{"compound": "Nb3B2S", "space_group": "No. 194", "method": "r2SCAN", "states at the Fermi level per eV per atom of its element (Nb 4d)": 0.58, "states at the Fermi level per eV per atom of its element (B 2p)": 0.086, "states at the Fermi level per eV per atom of its element (S 3p)": 0.092}
{"compound": "PtAu4Zn5", "space_group": "No. 123", "method": "r2SCAN", "states at the Fermi level [per eV per atom]": 0.26}
{"compound": "CrOSe", "space_group": "No. 12", "method": "r2SCAN shifted to the HSE06 gap", "calculated onset above band gap [eV]": 0.45, "onset of direct absorption at 10 per μm [eV]": 2.47, "direct absorption at 589 nm [per μm]": 0.36, "efficiency of an ideal solar cell 0.5 μm thick by direct absorption [%]": 14.5}
{"compound": "GaV2Cl6", "space_group": "C2/m", "method": "HSE06", "sizes of the largest moments within atomic spheres (V) [μB]": 2.42, "sizes of the largest moments within atomic spheres (Ga) [μB]": 0.31, "sizes of the largest moments within atomic spheres (Cl) [μB]": 0.12}